Relaxed structures from a DFT study of these cases, among others:
- the reaction 1/2 O2(g) → O(surface) on initially bare CoSi2(111), ending in a Si-Co-Si trilayer, after adsorbing 0.9 O per nm²
- the reaction O(g) → O(surface) on initially bare CoSi2(111), ending in a Si-Co-Si trilayer, after adsorbing 0.9 O per nm²
- the reaction H2O(g) → O(surface) + H2(g) on initially bare CoSi2(111), ending in a Si-Co-Si trilayer, after adsorbing 0.9 O per nm²
- the removal of one surface atom as Co(g) on initially bare CoSi2(111), ending in a Si-Co-Si trilayer, after adsorbing 0.9 O per nm²
- the removal of one surface atom as CoO(g) on initially bare CoSi2(111), ending in a Si-Co-Si trilayer, after adsorbing 0.9 O per nm²
- the removal of one surface atom as SiO(g) on initially bare CoSi2(111), ending in a Si-Co-Si trilayer, after adsorbing 0.9 O per nm²
- the removal of one surface atom as Co(g) on bare CoSi2(111), ending in a Si-Co-Si trilayer
- the reaction 1/2 O2(g) → O(surface) on initially bare CoSi2(111), ending in a Si-Co-Si trilayer, after adsorbing 3.6 O per nm²

They can include metastable forms and reference structures, such as a clean host or a free molecule. Learned potentials proposed many of the starting structures, and made any amorphous part.

The surface at one coverage (27 Co, 1 O and 54 Si atoms), relaxed in r2SCAN+rVV10 with the first 27 atoms held:
82
Lattice="11.2586 0 0 -5.6293 9.7502 0 0 0 27" pbc="T T F"
Si 0 0 2
Si 3.753 0 2
Si 7.506 0 2
Si -1.876 3.25 2
Si 1.876 3.25 2
Si 5.629 3.25 2
Si -3.753 6.5 2
Si 0 6.5 2
Si 3.753 6.5 2
Co 0 2.167 2.766
Co 3.753 2.167 2.766
Co 7.506 2.167 2.766
Co -1.876 5.417 2.766
Co 1.876 5.417 2.766
Co 5.629 5.417 2.766
Co -3.753 8.667 2.766
Co 0 8.667 2.766
Co 3.753 8.667 2.766
Si 1.876 1.083 3.532
Si 5.629 1.083 3.532
Si 9.382 1.083 3.532
Si 0 4.333 3.532
Si 3.753 4.333 3.532
Si 7.506 4.333 3.532
Si -1.876 7.583 3.532
Si 1.876 7.583 3.532
Si 5.629 7.583 3.532
Si -0.005 2.178 5.046
Si 3.76 2.151 5.043
Si 7.508 2.165 5.035
Si -1.875 5.422 5.032
Si 1.874 5.418 5.039
Si 5.646 5.418 5.043
Si -3.731 8.654 5.041
Si -0.004 8.663 5.032
Si 3.741 8.665 5.046
Co 1.878 1.071 5.834
Co 5.637 1.075 5.84
Co 9.379 1.085 5.849
Co 3.756 4.332 5.836
Co 7.517 4.331 5.84
Co 5.64 7.588 5.834
Co 0.002 4.36 5.864
Co -1.858 7.573 5.855
Co 1.855 7.569 5.864
Si 0.001 -0.001 6.629
Si 1.881 3.244 6.574
Si 5.647 3.24 6.614
Si -1.871 3.252 6.64
Si -3.74 6.497 6.635
Si 3.76 6.499 6.574
Si -1.868 9.741 6.635
Si 1.878 9.745 6.64
Si -0.011 6.506 6.72
Si 1.885 1.068 8.125
Si 5.64 1.079 8.127
Si 9.384 1.082 8.145
Si 0.015 4.346 8.141
Si 3.815 4.298 8.122
Si 7.515 4.326 8.127
Si 1.873 7.564 8.142
Si 5.646 7.584 8.125
Si -1.847 7.566 8.156
Co 5.66 3.232 8.912
Co -1.845 3.259 8.939
Co 1.896 3.261 8.854
Co -3.749 6.513 8.93
Co 3.754 6.478 8.854
Co -5.617 9.743 8.925
Co -1.885 9.741 8.93
Co 1.884 9.719 8.939
Co -0.02 6.512 9.146
Si 0.022 2.148 9.55
Si 3.765 2.156 9.558
Si 7.531 2.152 9.604
Si -1.969 5.383 9.598
Si 5.644 5.412 9.558
Si -3.764 8.674 9.593
Si 3.779 8.657 9.55
Si -0.018 8.764 9.598
Si 1.992 5.35 9.652
O 0.944 5.959 10.709

A gas (1 Co and 1 O atoms, net moment 3 μB), relaxed in r2SCAN+rVV10:
2
pbc="F F F"
Co 0.046 0.028 -0.799
O -0.046 -0.028 0.799

A gas (1 O and 1 Si atoms), relaxed in r2SCAN+rVV10:
2
pbc="F F F"
Si 0 0.007 -0.755
O 0 -0.007 0.755

The surface at one coverage (27 Co, 4 O and 54 Si atoms), relaxed in r2SCAN+rVV10 with the first 27 atoms held:
85
Lattice="11.2586 0 0 -5.6293 9.7502 0 0 0 27" pbc="T T F"
Si 0 0 2
Si 3.753 0 2
Si 7.506 0 2
Si -1.876 3.25 2
Si 1.876 3.25 2
Si 5.629 3.25 2
Si -3.753 6.5 2
Si 0 6.5 2
Si 3.753 6.5 2
Co 0 2.167 2.766
Co 3.753 2.167 2.766
Co 7.506 2.167 2.766
Co -1.876 5.417 2.766
Co 1.876 5.417 2.766
Co 5.629 5.417 2.766
Co -3.753 8.667 2.766
Co 0 8.667 2.766
Co 3.753 8.667 2.766
Si 1.876 1.083 3.532
Si 5.629 1.083 3.532
Si 9.382 1.083 3.532
Si 0 4.333 3.532
Si 3.753 4.333 3.532
Si 7.506 4.333 3.532
Si -1.876 7.583 3.532
Si 1.876 7.583 3.532
Si 5.629 7.583 3.532
Si -0.024 2.187 5.036
Si 3.731 2.151 4.951
Si 7.535 2.161 5.033
Si -1.892 5.431 5.043
Si 1.882 5.419 5.046
Si 5.619 5.444 5.022
Si 0.02 8.637 5.019
Si -3.764 8.667 5.033
Si 3.757 8.659 5.035
Co 5.563 1.052 5.846
Co -0.024 4.372 5.845
Co 1.894 7.578 5.846
Co 1.911 1.131 5.85
Co 9.36 1.084 5.856
Co 3.763 4.254 5.923
Co 7.488 4.383 5.942
Co -1.863 7.584 5.866
Co 5.641 7.566 5.864
Si 5.675 3.184 6.277
Si -1.891 9.694 6.503
Si -1.867 3.255 6.64
Si 1.796 3.317 6.6
Si 3.756 6.491 6.631
Si 1.866 9.742 6.599
Si 5.591 9.741 6.595
Si 0.029 6.507 6.653
Si -3.726 6.566 6.704
Co 3.764 2.009 7.572
Si 1.618 1.15 8.012
Si 5.777 1.197 8.145
Si -1.791 7.575 8.105
Si 1.918 7.574 8.138
Si 9.374 1.083 8.169
Si 0.031 4.377 8.162
Si 5.645 7.611 8.153
Si 3.702 4.405 8.254
Si 7.658 4.553 8.262
Co 5.738 3.496 8.494
Co 0.023 0.014 8.929
Co 1.908 3.181 8.909
Co -1.836 3.287 8.916
Co 3.805 6.517 8.923
Co 1.839 9.736 8.866
Co 0.036 6.555 8.958
Co -3.613 6.772 9.079
Si 7.555 2.239 9.542
Si -0.017 2.201 9.648
Si 1.882 5.372 9.595
Si 3.793 8.705 9.551
Si -1.787 5.392 9.676
Si 5.772 5.577 9.749
Si -3.748 8.901 9.775
Si 3.237 1.803 10.024
O 2.975 0.227 10.464
Si 5.587 3.251 10.727
O 6.955 2.416 11.101
O 4.286 2.365 11.152
O 5.619 4.802 11.255

The surface at one coverage (27 Co, 9 O and 54 Si atoms), relaxed in r2SCAN+rVV10 with the first 27 atoms held:
90
Lattice="11.2586 0 0 -5.6293 9.7502 0 0 0 27" pbc="T T F"
Si 0 0 2
Si 3.753 0 2
Si 7.506 0 2
Si -1.876 3.25 2
Si 1.876 3.25 2
Si 5.629 3.25 2
Si -3.753 6.5 2
Si 0 6.5 2
Si 3.753 6.5 2
Co 0 2.167 2.766
Co 3.753 2.167 2.766
Co 7.506 2.167 2.766
Co -1.876 5.417 2.766
Co 1.876 5.417 2.766
Co 5.629 5.417 2.766
Co -3.753 8.667 2.766
Co 0 8.667 2.766
Co 3.753 8.667 2.766
Si 1.876 1.083 3.532
Si 5.629 1.083 3.532
Si 9.382 1.083 3.532
Si 0 4.333 3.532
Si 3.753 4.333 3.532
Si 7.506 4.333 3.532
Si -1.876 7.583 3.532
Si 1.876 7.583 3.532
Si 5.629 7.583 3.532
Si 0.013 2.151 4.986
Si 3.777 2.2 5.032
Si 7.505 2.165 5.008
Si -1.907 5.434 5.025
Si 1.884 5.421 4.967
Si -3.726 8.663 4.993
Si -0.041 8.661 5.02
Si 3.749 8.658 4.971
Si 5.669 5.393 5.064
Co 1.924 1.095 5.841
Co 0.04 4.345 5.79
Co -1.904 7.594 5.832
Co 5.639 1.128 5.867
Co 5.631 7.612 5.854
Co 9.377 1.019 5.99
Co 7.53 4.279 6.002
Co 3.714 4.35 6.044
Co 1.848 7.53 6
Si 0.075 0.024 6.34
Si -1.767 3.238 6.347
Si 3.807 6.471 6.368
Si 1.804 9.706 6.418
Si 1.837 3.159 6.457
Si -0.116 6.497 6.498
Si 3.728 0.004 6.636
Si 5.523 3.309 6.639
Si -3.771 6.571 6.663
Co 1.757 5.197 7.39
Co 3.765 8.422 7.419
Si 5.639 0.754 8.099
Si 1.704 0.894 8.133
Si -0.19 4.345 8.127
Si -1.896 7.605 8.099
Si 5.862 8.069 8.152
Si 8.472 1.214 8.274
Si 7.52 4.715 8.25
Co 10.697 0.592 8.436
Co 6.687 2.692 8.405
Si 3.592 4.423 8.376
Si 2.382 6.96 8.439
Co 9.179 3.318 8.561
Co 1.607 8.938 8.597
Co 0.098 6.564 8.755
Co 3.621 0.019 8.97
Co -3.825 6.8 9.077
O 4.442 5.489 9.347
O 3.394 3.186 9.434
Si 3.535 9.083 9.579
Si -1.804 5.487 9.67
Si -0.299 8.589 9.651
Si 4.334 1.888 9.785
Si 5.958 5.571 9.965
Si -3.555 8.758 10.107
Si -0.279 0.572 10.662
Si 6.552 2.967 10.655
Si 9.419 3.05 10.769
O 5.239 2.083 11.15
O -1.592 4.661 11.131
O 4.165 9.164 11.086
O 6.149 4.503 11.165
O -4.508 9.623 11.165
O -0.689 2.015 11.351
O 7.961 2.575 11.402

The surface at one coverage (27 Co, 9 O and 54 Si atoms), relaxed in r2SCAN+rVV10 with the first 27 atoms held:
90
Lattice="11.2586 0 0 -5.6293 9.7502 0 0 0 27" pbc="T T F"
Si 0 0 2
Si 3.753 0 2
Si 7.506 0 2
Si -1.876 3.25 2
Si 1.876 3.25 2
Si 5.629 3.25 2
Si -3.753 6.5 2
Si 0 6.5 2
Si 3.753 6.5 2
Co 0 2.167 2.766
Co 3.753 2.167 2.766
Co 7.506 2.167 2.766
Co -1.876 5.417 2.766
Co 1.876 5.417 2.766
Co 5.629 5.417 2.766
Co -3.753 8.667 2.766
Co 0 8.667 2.766
Co 3.753 8.667 2.766
Si 1.876 1.083 3.532
Si 5.629 1.083 3.532
Si 9.382 1.083 3.532
Si 0 4.333 3.532
Si 3.753 4.333 3.532
Si 7.506 4.333 3.532
Si -1.876 7.583 3.532
Si 1.876 7.583 3.532
Si 5.629 7.583 3.532
Si -1.9 5.435 4.95
Si 1.865 5.419 4.934
Si -0.014 2.138 4.981
Si 7.519 2.15 4.993
Si 3.774 2.163 5.017
Si 5.649 5.431 4.957
Si -3.748 8.689 5.042
Si -0.019 8.679 4.966
Si 3.743 8.683 5.029
Co 3.776 4.398 5.838
Co 5.685 1.036 5.938
Co -0.036 4.295 5.873
Co 7.491 4.345 5.914
Co -1.868 7.611 5.926
Co 1.798 7.591 5.862
Co 5.633 7.581 5.883
Co 1.893 1.105 5.968
Co 9.392 1.054 6.021
Si 1.938 3.225 6.504
Si 5.577 3.211 6.531
Si 9.36 3.259 6.531
Si -0.023 6.483 6.498
Si 3.718 6.605 6.456
Si 3.749 0.052 6.597
Si -3.776 6.588 6.629
Si 1.929 9.692 6.607
Si 5.667 9.679 6.602
Co 1.855 5.367 7.218
Co -1.916 5.444 7.334
Co 5.614 5.382 7.334
Co -0.001 2.113 7.414
Co 7.488 2.155 7.439
Co 0.005 8.633 7.478
Si 0.133 4.185 8.171
Si 3.676 4.194 8.205
Si 5.418 7.536 8.215
Si 5.661 1.013 8.332
Si 7.394 4.255 8.263
Si 1.843 7.465 8.258
Si -1.86 7.607 8.32
Si 9.364 1.526 8.433
Si 3.419 1.84 8.495
Co 3.656 6.347 8.701
Co -0.016 6.279 8.876
Si 1.247 1.311 9.122
Co -3.649 6.438 9.121
Si -1.85 5.187 9.534
Si -4.393 8.681 9.537
O 9.513 1.031 10.015
O 0.69 1.943 10.58
Si 3.393 6.698 10.734
Si 0.572 6.008 10.911
Si -0.722 1.476 11.234
Si 7.538 6.264 11.311
O 2.007 6.396 11.593
Si 5.708 8.433 11.567
Si -1.601 4.342 11.65
O 4.287 7.618 11.722
O -1.424 2.751 12.01
O -0.193 5.111 12.067
O 10.89 0.171 12.167
O -2.906 5.174 12.291
O 6.788 7.353 12.31

The surface at one coverage (27 Co, 14 O and 54 Si atoms), relaxed in r2SCAN+rVV10 with the first 27 atoms held:
95
Lattice="11.2586 0 0 -5.6293 9.7502 0 0 0 27" pbc="T T F"
Si 0 0 2
Si 3.753 0 2
Si 7.506 0 2
Si -1.876 3.25 2
Si 1.876 3.25 2
Si 5.629 3.25 2
Si -3.753 6.5 2
Si 0 6.5 2
Si 3.753 6.5 2
Co 0 2.167 2.766
Co 3.753 2.167 2.766
Co 7.506 2.167 2.766
Co -1.876 5.417 2.766
Co 1.876 5.417 2.766
Co 5.629 5.417 2.766
Co -3.753 8.667 2.766
Co 0 8.667 2.766
Co 3.753 8.667 2.766
Si 1.876 1.083 3.532
Si 5.629 1.083 3.532
Si 9.382 1.083 3.532
Si 0 4.333 3.532
Si 3.753 4.333 3.532
Si 7.506 4.333 3.532
Si -1.876 7.583 3.532
Si 1.876 7.583 3.532
Si 5.629 7.583 3.532
Si 1.872 5.412 4.939
Si 3.775 2.127 4.97
Si 7.509 2.133 5.019
Si -0.006 2.151 5.02
Si -1.906 5.426 5.027
Si 5.659 5.416 5.016
Si -3.718 8.662 5.019
Si -0.034 8.705 4.999
Si 3.717 8.713 4.993
Co 0.02 4.317 5.816
Co 5.63 7.605 5.818
Co 1.912 1.076 5.883
Co 3.727 4.347 5.851
Co 7.512 4.301 5.883
Co -1.906 7.613 5.901
Co 1.834 7.608 5.877
Co 5.659 1.048 5.961
Co 9.344 1.106 6.086
Si 3.777 6.486 6.346
Si 5.603 3.264 6.425
Si -0.085 6.475 6.411
Si -5.552 9.744 6.38
Si 1.835 3.171 6.521
Si -1.834 3.295 6.509
Si 7.486 6.499 6.645
Si 3.729 0.033 6.74
Si 7.45 0.024 6.895
Co 1.799 5.375 7.227
Co 3.789 2.276 7.306
Co 3.812 8.619 7.325
Co -0.095 8.57 7.5
Co 7.309 2.307 7.616
Si 7.69 4.386 8.149
Si 5.602 7.292 8.104
Si 0.028 4.146 8.185
Si -1.938 7.345 8.226
Si 1.9 7.526 8.222
Si 3.325 4.14 8.333
Si 10.319 0.689 8.485
Co 3.708 6.278 8.618
Co 0.047 6.307 8.729
Co 9.599 2.764 8.757
Si 5.342 2.389 8.971
Co 7.394 6.378 9.033
Si -1.76 5.171 9.489
O 0.154 0.046 9.561
Si 7.918 1.459 9.603
Si 0.167 9.346 9.637
O 1.796 9.666 9.845
O 5.118 1.072 9.939
Si 5.423 5.351 9.861
O 5.479 3.691 10.012
Si 3.611 6.998 10.757
Si 0.525 6.854 10.912
O -0.122 8.382 10.93
Si -3.849 7.125 11.07
Si 5.426 9.448 11.116
O 8.1 1.973 11.162
Si 9.693 2.434 11.164
O 4.122 8.493 11.202
O 4.793 5.943 11.316
O 2.111 6.81 11.383
O -0.607 1.173 11.739
O -4.563 8.498 11.653
Si -1.674 5.288 11.752
O -0.28 6.05 12.105
O -1.534 3.718 12.225
O -2.949 6.301 12.192

The surface at one coverage (27 Co, 14 O and 54 Si atoms), relaxed in r2SCAN+rVV10 with the first 27 atoms held:
95
Lattice="11.2586 0 0 -5.6293 9.7502 0 0 0 27" pbc="T T F"
Si 0 0 2
Si 3.753 0 2
Si 7.506 0 2
Si -1.876 3.25 2
Si 1.876 3.25 2
Si 5.629 3.25 2
Si -3.753 6.5 2
Si 0 6.5 2
Si 3.753 6.5 2
Co 0 2.167 2.766
Co 3.753 2.167 2.766
Co 7.506 2.167 2.766
Co -1.876 5.417 2.766
Co 1.876 5.417 2.766
Co 5.629 5.417 2.766
Co -3.753 8.667 2.766
Co 0 8.667 2.766
Co 3.753 8.667 2.766
Si 1.876 1.083 3.532
Si 5.629 1.083 3.532
Si 9.382 1.083 3.532
Si 0 4.333 3.532
Si 3.753 4.333 3.532
Si 7.506 4.333 3.532
Si -1.876 7.583 3.532
Si 1.876 7.583 3.532
Si 5.629 7.583 3.532
Si 1.871 5.416 4.943
Si -0.008 2.127 5
Si 3.77 2.124 5.023
Si 7.532 2.158 5.011
Si -1.871 5.376 4.964
Si 5.627 5.407 4.995
Si -3.732 8.673 5.02
Si 0.021 8.704 4.999
Si 3.752 8.716 4.995
Co 3.706 4.293 5.764
Co 1.882 1.059 5.899
Co 0.017 4.263 5.883
Co 7.51 4.334 5.903
Co -1.866 7.564 5.907
Co 1.9 7.639 5.895
Co 5.629 7.643 5.864
Co 5.683 1.094 5.981
Co 9.381 1.089 5.999
Si 1.903 3.15 6.548
Si 5.602 3.322 6.53
Si 0.036 6.49 6.463
Si 3.816 6.468 6.49
Si 7.442 6.493 6.478
Si 0.08 0.004 6.626
Si 3.71 0.011 6.575
Si -1.829 3.221 6.741
Si 7.548 0.033 7.004
Co 1.945 5.348 7.216
Co -1.855 5.414 7.278
Co -0.035 8.693 7.402
Co 3.824 8.68 7.426
Co 7.485 2.269 7.504
Co 0.057 2.097 7.592
Si 3.834 4.2 7.99
Si 5.659 7.358 8.137
Si 0.082 4.266 8.227
Si 5.644 1.071 8.319
Co 6.241 4.945 8.252
Si 1.979 7.473 8.252
Si -1.743 7.495 8.353
Si 9.352 1.186 8.556
Co 0.132 6.389 8.737
Si 8.169 4.133 8.783
Co 3.866 6.262 8.796
Si -3.738 6.796 9.313
Si 3.97 2.377 9.443
Si 0.963 1.447 9.612
O 2.605 1.581 9.828
O 9.271 1.305 10.237
O -2.321 4.195 10.233
Si 5.129 4.838 10.185
O -5.029 9.648 10.223
O 4.553 3.342 10.671
Si 3.318 6.919 10.715
O 0.323 2.414 10.813
Si 0.496 6.137 10.784
O 4.138 8.12 11.406
Si -1.052 1.859 11.489
O 1.923 6.572 11.528
O 5.791 5.464 11.568
Si 7.08 6.481 11.588
Si 5.526 9 11.559
Si -1.882 4.575 11.742
O -0.428 5.333 11.856
O 6.595 7.928 12.225
O -2.975 5.64 12.347
O 10.628 0.554 12.398
O -1.713 3.071 12.376

The surface at one coverage (27 Co, 18 O and 54 Si atoms, net moment 0.4 μB), relaxed in r2SCAN+rVV10 with the first 27 atoms held:
99
Lattice="11.2586 0 0 -5.6293 9.7502 0 0 0 27" pbc="T T F"
Si 0 0 2
Si 3.753 0 2
Si 7.506 0 2
Si -1.876 3.25 2
Si 1.876 3.25 2
Si 5.629 3.25 2
Si -3.753 6.5 2
Si 0 6.5 2
Si 3.753 6.5 2
Co 0 2.167 2.766
Co 3.753 2.167 2.766
Co 7.506 2.167 2.766
Co -1.876 5.417 2.766
Co 1.876 5.417 2.766
Co 5.629 5.417 2.766
Co -3.753 8.667 2.766
Co 0 8.667 2.766
Co 3.753 8.667 2.766
Si 1.876 1.083 3.532
Si 5.629 1.083 3.532
Si 9.382 1.083 3.532
Si 0 4.333 3.532
Si 3.753 4.333 3.532
Si 7.506 4.333 3.532
Si -1.876 7.583 3.532
Si 1.876 7.583 3.532
Si 5.629 7.583 3.532
Si -0.05 2.175 4.925
Si 3.789 2.162 5.026
Si 7.527 2.175 5.03
Si -1.876 5.408 4.962
Si 1.878 5.411 4.963
Si 5.664 5.378 4.989
Si -3.761 8.677 5.043
Si -0.001 8.681 4.994
Si 3.746 8.666 4.987
Co 1.87 1.078 5.832
Co 0 4.382 5.805
Co 9.38 1.046 5.884
Co 5.633 1.066 5.886
Co 3.804 4.322 5.906
Co 7.54 4.366 5.912
Co 1.851 7.592 5.901
Co -1.876 7.617 5.953
Co 5.642 7.561 5.973
Si 3.735 0.065 6.498
Si 1.911 3.205 6.48
Si 0.011 0.025 6.615
Si 7.508 0.084 6.616
Si -3.765 6.521 6.574
Si -0.004 6.512 6.557
Si 3.743 6.488 6.556
Si 5.797 3.144 6.733
Si 9.198 3.044 7.01
Co 0.017 2.243 7.164
Co 1.861 5.383 7.291
Co -1.895 5.473 7.344
Co 3.716 8.597 7.339
Co 5.601 5.381 7.449
Co 0.022 8.71 7.498
Si 0.036 4.253 8.103
Si 3.617 4.263 8.195
Co 7.554 3.894 8.288
Si 1.815 7.48 8.332
Si -1.742 7.627 8.273
Si 5.458 7.547 8.351
Co -0.072 6.327 8.996
Co 3.651 6.4 8.986
Si 0.489 1.672 9.158
O -2.77 8.412 9.301
Si 5.629 0.243 9.405
Si -2.425 5.258 9.509
O 2.069 1.469 9.569
O 4.665 1.548 9.635
Si 6.283 5.063 9.566
O 7.132 0.894 9.725
Si 7.82 2.346 9.673
Si 3.347 2.457 9.683
O 10.886 0.385 9.764
Si -4.162 7.92 9.95
O 0.031 2.85 10.234
O 7.42 6.269 10.253
O -0.351 9.072 10.719
O 5.496 4.61 10.906
Si 3.874 4.933 10.852
Si 0.204 7.56 10.917
O 8.794 2.349 10.985
O 3.182 3.443 10.999
Si 3.213 7.299 11.091
Si -0.849 5.368 11.156
O -4.565 8.713 11.315
Si 5.294 9.589 11.307
Si -0.939 2.595 11.505
O 1.707 7.746 11.484
O 4.098 8.578 11.611
O -0.719 6.74 12.044
O 3.5 5.964 12.055
O -0.436 1.204 12.221
O -0.795 4.068 12.194

The surface at one coverage (27 Co, 18 O and 54 Si atoms, net moment 0.9 μB), relaxed in r2SCAN+rVV10 with the first 27 atoms held:
99
Lattice="11.2586 0 0 -5.6293 9.7502 0 0 0 27" pbc="T T F"
Si 0 0 2
Si 3.753 0 2
Si 7.506 0 2
Si -1.876 3.25 2
Si 1.876 3.25 2
Si 5.629 3.25 2
Si -3.753 6.5 2
Si 0 6.5 2
Si 3.753 6.5 2
Co 0 2.167 2.766
Co 3.753 2.167 2.766
Co 7.506 2.167 2.766
Co -1.876 5.417 2.766
Co 1.876 5.417 2.766
Co 5.629 5.417 2.766
Co -3.753 8.667 2.766
Co 0 8.667 2.766
Co 3.753 8.667 2.766
Si 1.876 1.083 3.532
Si 5.629 1.083 3.532
Si 9.382 1.083 3.532
Si 0 4.333 3.532
Si 3.753 4.333 3.532
Si 7.506 4.333 3.532
Si -1.876 7.583 3.532
Si 1.876 7.583 3.532
Si 5.629 7.583 3.532
Si -0.011 2.161 4.968
Si 3.755 2.171 4.961
Si 7.503 2.176 5.019
Si -1.907 5.409 4.99
Si 1.897 5.434 4.982
Si 5.647 5.423 5.032
Si -3.765 8.637 4.966
Si 0.006 8.659 4.966
Si 3.772 8.664 5.027
Co 5.613 1.074 5.846
Co 1.863 1.084 5.853
Co 9.374 1.076 5.949
Co -0.026 4.348 5.917
Co 3.758 4.327 5.886
Co 7.521 4.337 5.887
Co -1.887 7.531 5.898
Co 1.901 7.612 5.933
Co 5.64 7.585 5.902
Si -0.01 6.49 6.446
Si -1.884 9.736 6.443
Si 1.878 3.256 6.523
Si 5.707 3.256 6.535
Si 3.83 6.525 6.541
Si 7.503 0.075 6.562
Si 9.322 3.291 6.621
Si 5.598 9.68 6.65
Si 7.421 6.432 6.674
Co 0 2.166 7.274
Co 3.804 2.182 7.301
Co 1.949 5.448 7.327
Co -3.736 8.662 7.274
Co 0.034 8.698 7.295
Co -1.973 5.361 7.605
Si 9.395 1.19 8.121
Si 1.915 1.115 8.225
Si 3.708 4.276 8.226
Si 5.658 1.074 8.272
Si -1.875 7.576 8.298
Si 1.845 7.621 8.285
Si 0.01 4.352 8.391
Co 0.025 6.535 8.734
Co -1.931 9.705 8.733
Co 1.821 3.217 8.873
O 2.924 8.469 9.228
Si 8.293 4.672 9.612
O 6.682 4.274 9.695
Si 5.175 4.828 9.902
O 5.235 6.418 10.116
O 8.954 3.331 10.336
Si 9.451 1.805 10.363
O -4.654 8.536 10.383
Si -3.173 9.213 10.573
O -2.797 5.863 10.717
Si 0.837 6.752 10.84
Si 2.837 8.857 10.847
Si 1.263 2.15 10.873
Si 2.581 4.223 10.855
O -0.326 1.745 11.009
O 8.462 0.724 11.067
O 4.231 4.184 11.092
O 2.108 5.756 11.112
Si 5.576 7.576 11.18
O 2.135 0.856 11.352
O 1.459 8.205 11.36
O 4.192 8.33 11.54
O -2.286 8.294 11.584
O -0.422 6.42 11.834
O 1.752 3.305 11.941
Si -2.014 6.715 11.854
O 6.228 7 12.536
O -2.655 6.33 13.294
Si 7.049 6.423 13.857

The surface at one coverage (27 Co, 18 O and 54 Si atoms), relaxed in r2SCAN+rVV10 with the first 27 atoms held:
99
Lattice="11.2586 0 0 -5.6293 9.7502 0 0 0 27" pbc="T T F"
Si 0 0 2
Si 3.753 0 2
Si 7.506 0 2
Si -1.876 3.25 2
Si 1.876 3.25 2
Si 5.629 3.25 2
Si -3.753 6.5 2
Si 0 6.5 2
Si 3.753 6.5 2
Co 0 2.167 2.766
Co 3.753 2.167 2.766
Co 7.506 2.167 2.766
Co -1.876 5.417 2.766
Co 1.876 5.417 2.766
Co 5.629 5.417 2.766
Co -3.753 8.667 2.766
Co 0 8.667 2.766
Co 3.753 8.667 2.766
Si 1.876 1.083 3.532
Si 5.629 1.083 3.532
Si 9.382 1.083 3.532
Si 0 4.333 3.532
Si 3.753 4.333 3.532
Si 7.506 4.333 3.532
Si -1.876 7.583 3.532
Si 1.876 7.583 3.532
Si 5.629 7.583 3.532
Si 1.889 5.396 4.944
Si -0.021 2.142 4.998
Si 3.751 2.146 5.015
Si 7.547 2.163 4.995
Si -1.904 5.377 4.993
Si 5.656 5.434 4.999
Si -3.754 8.681 5.02
Si 0.01 8.675 4.958
Si 3.774 8.722 4.989
Co 1.875 1.09 5.879
Co 5.669 1.051 5.903
Co -0.028 4.28 5.899
Co 3.787 4.332 5.858
Co 7.491 4.331 5.934
Co -1.896 7.57 5.907
Co 1.905 7.594 5.859
Co 5.64 7.652 5.885
Co 9.398 1.111 5.966
Si 5.589 3.184 6.422
Si 0.006 6.478 6.383
Si 3.718 0.023 6.475
Si 1.858 3.171 6.546
Si 3.804 6.493 6.496
Si 7.432 6.483 6.586
Si 0.085 0.026 6.664
Si 1.958 9.734 6.675
Si -1.866 3.253 6.942
Co 1.903 5.391 7.206
Co 0.011 8.686 7.279
Co 7.451 2.217 7.427
Co -1.937 5.466 7.378
Co 3.828 8.656 7.391
Co -0.034 2.151 7.574
Co 5.814 4.838 7.959
Si 3.601 4.108 8.071
Si 5.843 0.917 8.234
Si 5.643 7.236 8.171
Si 0.096 4.408 8.251
Si 1.95 7.584 8.283
Si -1.781 7.73 8.306
Si 9.284 1.051 8.503
Si 7.83 4.221 8.695
Co 0.032 6.591 8.659
Co 3.769 6.234 8.806
O -2.88 8.681 9.121
O 4.806 1.245 9.441
Si 0.78 2.26 9.68
Si 3.729 2.441 9.662
Si -4.209 8.034 9.803
O 0.766 3.992 9.872
O 2.311 1.796 10.047
Si 4.997 4.859 10.113
O 9.07 0.992 10.17
O 8.299 4.138 10.269
Si 0.298 5.531 10.582
Si 3.011 6.609 10.748
O 5.997 8.909 10.705
O 4.36 3.463 10.767
O -3.546 6.969 10.843
O 0.05 1.93 11.082
O 1.645 6.037 11.434
Si 9.852 1.453 11.538
O 5.728 5.385 11.457
O -0.849 5.05 11.649
Si -2.288 4.287 11.741
O 3.742 7.621 11.77
Si 5.105 8.497 12.023
Si 6.917 6.272 12.073
O 9.14 2.739 12.267
O 10.122 0.171 12.539
O 7.994 5.216 12.699
O 6.132 7.5 12.872
